Computed values

With HSE06, we obtain for Li$_{4}$CoPoO$_{6}$ (C2) a calculated energy gap of 1.92 eV.
With r²SCAN, we obtain for Pd$_{6}$Au$_{2}$Si (Amm2) a distance between the nearest palladium and silicon atoms of 2.41 Å, a distance between the nearest palladium and gold atoms of 2.75 Å and a distance between nearest palladium atoms of 2.78 Å.
With r²SCAN, we obtain for ErMnNi4 (F-43m) an E$_{f}$ of -0.37 eV per atom.
Calculations on Y$_{8}$Sn$_{5}$Bi (I-4) with r²SCAN yield a N(E$_{F}$) including spin-orbit coupling of 0.67 per eV per atom.
Calculations on Pd$_{3}$Au$_{2}$Sb$_{2}$ (C2/m) with r²SCAN yield a hyperbolic spectral bandwidth Δ(ħω) of 0.00 eV and a mean ε2 over 800–2500 nm (interband only, no Drude term) of 33.
With r2SCAN shifted to the HSE06 gap, we obtain for KLiIn$_{2}$O$_{4}$ (Cmcm) a refractive index along the a axis at 589 nm of 2.01, a refractive index n along [010] at λ = 589 nm of 2.00 and a refractive index along the c axis at 589 nm of 2.01.
With r²SCAN, we obtain for Sm$_{3}$BeCrS$_{7}$ (P6$_{3}$) a modulus of rigidity of 39.5 GPa, an elastic modulus (E) of 98.0 GPa, a Poisson's ratio σ of 0.24, a ρ of 4.91 g cm⁻³, an incompressibility K of 62.5 GPa and a Ranganathan–Ostoja-Starzewski anisotropy index of 0.07.
With r²SCAN, we obtain for Zr$_{4}$Cu$_{2}$In$_{5}$ (P2/m) a maximum ρλ over the transport axes of 46.5 ×10⁻¹⁶ Ω m².
Calculations on Cu3Ge (Fm-3m) with r²SCAN (remark: elastically unstable) yield a ρ of 8.78 g cm⁻³.
With r2SCAN+rVV10, we obtain for TlMn$_{2}$Se$_{4}$ (P2/m) a mean Bader effective charge Q$_{B}$ of Tl of 0.57 e, a mean Bader effective charge Q$_{B}$ of Mn of 1.18 e and a mean Bader effective charge Q$_{B}$ of Se of -0.73 e.
With r2SCAN+rVV10, we obtain for Pd$_{2}$N$_{2}$F$_{3}$ (C2/m) a bulk modulus K of 32 GPa.
Calculations on MnSiS$_{4}$ (C2/m) with r2SCAN+rVV10 yield a convex hull distance ΔE$_{hull}$ of 40 meV atom⁻¹, an atomisation energy per atom of 4.17 eV per atom and a ρ of 3.19 g cm⁻³.
Calculations on FeCo$_{5}$ (P-1) with r²SCAN yield an E$_{f}$ of -0.06 eV per atom.
Calculations on NaCl-type MnTe with r2SCAN+rVV10 yield a linear pressure coefficient of E$_{g}$ of -18.9 meV/GPa, a calculated dE_g/d ln V of 1.10 eV, a fractional change in magnetic moment per fractional change in volume of 0.23 and an incompressibility K of 58.1 GPa. Experimentally, MnTe (P63/mmc) has a bulk modulus of 54 GPa.
Calculations on ZrFe$_{2}$CP (Cmcm) with r²SCAN yield a N(E$_{F}$) of 0.53 per eV per atom.
Calculations on FePd$_{12}$Cu$_{3}$ (P4/mmm) with r²SCAN yield a bulk modulus K of 179 GPa.